Computed values

## oxidative addition reaction PtCl2(CO) + H2O → PtH(OH)Cl2(CO) in the gas phase
r2SCAN-D4//ωB97X-D3(BJ) results
remark: the same calculation in ωB97M-V missed its lab check on activation energies
activation enthalpy at 298 K relative to the separated reactants on the singlet surface: 58.4 kJ/mol

## non-crystalline SiO<sub>2</sub> with 4.1 surface OH groups per square nanometer, reaction [C2H3O2]* + HfCp(NMe2)3 → NMe2* + [C2H3O2]Hf(C5H5)(NMe2)2 (HfCp(NMe2)3 = (cyclopentadienyl)tris(dimethylamido)hafnium) at a full inhibitor layer of acetic acid (bound by AcOH + OH* → C2H3O2* + H2O; 3.4 per nm²), less one molecule per cell,, 1.45 nm² cell, gas at 10 Pa
transition-state theory on ωB97M-V//r2SCAN+rVV10 results
remark: not checked against measurements; an unconfirmed saddle; one patch of a glass that a learned potential made; the separated products may be too high; the slab has a lower form; with estimated vibrations
common logarithm of the net per-site reaction rate in s⁻¹ at 150 °C, competition from other reactions ignored: -7.7
common logarithm of the net per-site reaction rate in s⁻¹ at 250 °C, competition from other reactions ignored: -7.2
common logarithm of the net per-site reaction rate in s⁻¹ at 350 °C, competition from other reactions ignored: -6.9

## La-doped HfO2/SiO2 on Si(001), Si atom (bonded to 4 O at 1.59 to 1.66 Å; 0.1 Å into the amorphous HfO2 from the SiO2/HfO2 interface nearest the channel's upper face) in a stack
r2SCAN ΔSCF on HSE06 geometries results
remark: atoms' shifts narrowly missed their lab check; one small model of the interface; the frozen core made Si's shifts 12% too large in test molecules; includes this model's interface dipole
Si 2p core-level shift with respect to the mean binding energy in the silicon interior: 2.72 eV

## aqueous-phase reaction between H<sub>2</sub>O<sub>2</sub> and Ge(OH)(GeH<sub>3</sub>)(SiH<sub>3</sub>)<sub>2</sub> forming H<sub>2</sub>O and Ge(OH)(SiH<sub>3</sub>)<sub>2</sub>(OGeH<sub>3</sub>), undissociated molecules at 1 mol/L in pure water, no explicit solvent
ωB97M-V/SMD//B3LYP-D4 results
remark: checked against only a few measurements
Δ<sub>r</sub>G(25 °C): -360.2 kJ/mol
change in electronic energy on reaction: -374.3 kJ/mol